DFT results

According to r2SCAN+rVV10, 3-atom W cluster on a free-standing MoS₂ monolayer with 1/16 of the top-layer S atoms removed (unreacted adsorbed state) (remark: this method missed its lab check; rests on an intact structure that is metastable against reacting with the surface; the flat form isn't level) has an energy of the heaped or upright form less the flat-lying form of 0.85 eV.
According to PBEsol, a supported Cu_4 cluster on bare GaN(101̄0) (unreacted adsorbed state) (remark: the same calculation in r2SCAN+rVV10 missed its lab check; the flat form isn't level) has an energy of the heaped or upright form less the flat-lying form of 0.56 eV.
At the RPBE level, Pt_5 cluster on bare TaN(100) with a distorted cubic structure of the substrate (unreacted adsorbed state) (remark: the same calculation in r2SCAN+rVV10 missed its lab check; a soft, vacancy-free slab, unlike the real crystal) shows an energy of the heaped or upright form less the flat-lying form of 1.63 eV.
At the PBEsol level, a supported Rh_2 cluster on bare TiN(100) (unreacted adsorbed state) (remark: the same calculation in r2SCAN+rVV10 missed its lab check) shows an energy of the heaped or upright form less the flat-lying form of 2.13 eV.
According to PBEsol, a 5-atom Rh cluster on monolayer WS2 (unreacted with the surface) (remark: the same calculation in r2SCAN+rVV10 missed its lab check; the flat form isn't level) has an energy of the heaped or upright form less the flat-lying form of -0.56 eV.
According to HSE06+D3(BJ)//r2SCAN+rVV10, Ir_2/α-cristobalite SiO₂(101) with 4.9 single Si–OH groups per nm² (unreacted adsorbed state) (remark: the same calculation in r2SCAN+rVV10 missed its lab check; rests on an intact structure that is metastable against reacting with the surface; the flat form isn't level) has an energy of the heaped or upright form less the flat-lying form of -0.25 eV.
According to rev-vdW-DF2, 2-atom Cu cluster on clean Si(100), p(2×2) asymmetric-dimer reconstruction (unreacted adsorbed state) (remark: the same calculation in r2SCAN+rVV10 missed its lab check; may include a change of the surface itself; an atom lies within the surface) has an energy of the heaped or upright form less the flat-lying form of 0.38 eV.
According to r2SCAN+rVV10, a 2-atom ruthenium nucleus on the graphene surface (unreacted adsorbed state) (remark: this method missed its lab check) has an energy of the heaped or upright form less the flat-lying form of 0.25 eV.
At the r2SCAN+rVV10 level, Rh5 on F-terminated α-Al₂O₃(0001) (bridging F density 15.3 nm⁻²) (unreacted adsorbed state) (remark: this method missed its lab check; the flat form isn't level) shows an energy of the heaped or upright form less the flat-lying form of -1.15 eV.
At the rev-vdW-DF2 level, a supported Au_2 cluster on bare AlN(101̄0) (unreacted adsorbed state) (remark: the same calculation in r2SCAN+rVV10 missed its lab check) shows an energy of the heaped or upright form less the flat-lying form of 0.83 eV.
According to PBEsol, a 5-atom Cu cluster on bare bixbyite In2O3(111) (unreacted adsorbed state) (remark: the same calculation in r2SCAN+rVV10 missed its lab check) has an energy of the heaped or upright form less the flat-lying form of -0.13 eV.
According to r2SCAN+rVV10, a cluster of 3 Cu atoms on the clean rutile TiO₂(110) surface (unreacted adsorbed state) (remark: this method missed its lab check; depends on the slab's thickness) has an energy of the heaped or upright form less the flat-lying form of -0.03 eV.